DFT results

MgLiCsTe2 (I-4m2, No. 119)
functional: HSE06
computed minimum direct band gap: 3.304 eV

ZnSiN2 (R3m, No. 160)
functional: HSE06
computed minimum direct band gap: 2.019 eV

Al2Te3 (Cc, No. 9), at p = 1 GPa
functional: TPSSh
computed minimum direct band gap: 2.172 eV
expt.: Al2Te3 (wurtzite, P63mc) at ambient pressure: optical gap 2.2 eV (300 K)

GaAlLi2I8 (C2, No. 5)
functional: PBEsol
computed minimum direct band gap: 2.663 eV